RaMoO4 [I41/a] was studied in r²SCAN, where its average volume of radium atoms by Bader partitioning equals 27.8 Å3, its average volume of molybdenum atoms by Bader partitioning equals 10.8 Å3 and its average volume of oxygen atoms by Bader partitioning equals 17.2 Å3.
Ga4Rh2ScY [Amm2] was studied in r²SCAN, where its average volume of yttrium atoms by Bader partitioning equals 14.8 Å3, its average volume of scandium atoms by Bader partitioning equals 11.7 Å3, its average volume of rhodium atoms by Bader partitioning equals 21.6 Å3 and its average volume of gallium atoms by Bader partitioning equals 17.1 Å3.
Pt5Ru [P4/mmm] was studied in r²SCAN, where its average volume of ruthenium atoms by Bader partitioning equals 12.9 Å3 and its average volume of platinum atoms by Bader partitioning equals 15.4 Å3.
Within r2SCAN+rVV10, ordered Rb0.375K0.625Cl [R-3m] is found to have an average volume of rubidium atoms by Bader partitioning of 28.2 Å3, an average volume of potassium atoms by Bader partitioning of 21.7 Å3 and an average volume of chlorine atoms by Bader partitioning of 39.6 Å3.
Within r2SCAN+rVV10, La4CaSe5 [I4/m] is found to have an average volume of calcium atoms by Bader partitioning of 14.0 Å3, an average volume of lanthanum atoms by Bader partitioning of 23.5 Å3 and an average volume of selenium atoms by Bader partitioning of 33.7 Å3.
Ba3YAl2O8 [P2/c] was studied in r²SCAN, where its average volume of barium atoms by Bader partitioning equals 24.1 Å3, its average volume of yttrium atoms by Bader partitioning equals 11.9 Å3, its average volume of aluminum atoms by Bader partitioning equals 3.5 Å3 and its average volume of oxygen atoms by Bader partitioning equals 16.4 Å3.
Within r²SCAN, ordered Mg2IrGe0.5Si0.5 [P-6m2] is found to have an average volume of magnesium atoms by Bader partitioning of 6.2 Å3, an average volume of iridium atoms by Bader partitioning of 36.2 Å3, an average volume of germanium atoms by Bader partitioning of 20.1 Å3 and an average volume of silicon atoms by Bader partitioning of 18.2 Å3.
CrMnO4 [C2/m] was studied in r2SCAN+U, where its average volume of manganese atoms by Bader partitioning equals 9.6 Å3, its average volume of chromium atoms by Bader partitioning equals 7.2 Å3 and its average volume of oxygen atoms by Bader partitioning equals 15.2 Å3.
Within r2SCAN+U, MnSb2O6 [P321] is found to have an average volume of manganese atoms by Bader partitioning of 10.1 Å3, an average volume of antimony atoms by Bader partitioning of 9.0 Å3 and an average volume of oxygen atoms by Bader partitioning of 13.1 Å3.
Ti17O24N6 [C2] was studied in r2SCAN+U, where its average volume of titanium atoms by Bader partitioning equals 7.3 Å3, its average volume of oxygen atoms by Bader partitioning equals 13.7 Å3 and its average volume of nitrogen atoms by Bader partitioning equals 15.4 Å3.
Within r2SCAN+rVV10, NbTl2KO4 [Pmn21] is found to have an average volume of potassium atoms by Bader partitioning of 20.2 Å3, an average volume of thallium atoms by Bader partitioning of 34.2 Å3, an average volume of niobium atoms by Bader partitioning of 12.0 Å3 and an average volume of oxygen atoms by Bader partitioning of 17.9 Å3.
BaFeF4 [Cmc21] was studied in r2SCAN+U, where its average volume of barium atoms by Bader partitioning equals 23.6 Å3, its average volume of iron atoms by Bader partitioning equals 9.7 Å3 and its average volume of fluorine atoms by Bader partitioning equals 14.6 Å3.
Within r²SCAN, ordered SrMg2Sn0.5Ge1.5 [P-4m2] is found to have an average volume of strontium atoms by Bader partitioning of 21.4 Å3, an average volume of magnesium atoms by Bader partitioning of 7.5 Å3, an average volume of tin atoms by Bader partitioning of 39.9 Å3 and an average volume of germanium atoms by Bader partitioning of 43.8 Å3.
V3Cd3RbO11 [P21/c] was studied in r²SCAN, where its average volume of rubidium atoms by Bader partitioning equals 23.9 Å3, its average volume of cadmium atoms by Bader partitioning equals 14.4 Å3, its average volume of vanadium atoms by Bader partitioning equals 7.5 Å3 and its average volume of oxygen atoms by Bader partitioning equals 15.1 Å3.
Within r²SCAN, ScCu4Au [F-43m] is found to have an average volume of scandium atoms by Bader partitioning of 10.4 Å3, an average volume of copper atoms by Bader partitioning of 12.7 Å3 and an average volume of gold atoms by Bader partitioning of 21.3 Å3.
RuNb3Zr2 [P63/mmc] was studied in r²SCAN, where its average volume of zirconium atoms by Bader partitioning equals 16.3 Å3, its average volume of niobium atoms by Bader partitioning equals 19.7 Å3 and its average volume of ruthenium atoms by Bader partitioning equals 24.1 Å3.